* TiRh2In in P4/mmm, No. 123: DFT (r2SCAN) resistivity times mean free path, ρλ (in the basal plane) 10.21 10⁻¹⁶ Ω m²
* NbTi2 in Fd-3m: DFT-PBEsol (remark: doubtful: two programs disagree under PBEsol) magnetic moment 0.37 μB/atom
* Mn2CSb in P6_3/mmc, No. 194, on the lattice of Nb2CSb: DFT (r2SCAN) mean distance to the nearest neighbour 2.383 Å, mean distance from the Mn site to its 3 nearest neighbours 2.189 Å
* Ba3TaN3 in Cmcm, No. 63: DFT-PBEsol hole mass (harmonic mean over directions) 0.583 m_e
* Sn2Zn3O5 in R3m, No. 160: DFT (LDA) (remark: doubtful: it includes the strain energy of another functional's geometry) formation energy -1.43 eV/atom
* Sr2Sb2O7 in Imma, No. 74, -2.4% biaxial strain in the (001) plane, other dimensions held: DFT-PBEsol energy relative to the unstrained cell 18.51 meV/atom, mean in-plane stress, positive in tension -9.612 GPa
* InGa2S2 in R3m, No. 160: SG4 density of states within about 0.2 eV of the Fermi level 0.266 states/eV per atom
* AgCuHgGeSe4 in I-4, No. 82: BEEF-vdW formation energy -0.19 eV/atom
* Rb2SCl4IBr in I4mm, No. 107: DFT (r2SCAN) volume 30.7 Å³/atom
* CoIr2 in P-3m1, No. 164: optB86b-vdW magnetic moment 0.51 μB/atom
* NbVRh2Pt2Zn2 in C222: hybrid DFT (HSE06) computed band gap 0.00 eV
* Ba2FeWO6 in Fm-3m: PBEsol+DMFT largest lasting moment of a d shell in the paramagnet 3.828 μB, largest instantaneous moment of a d shell 3.859 μB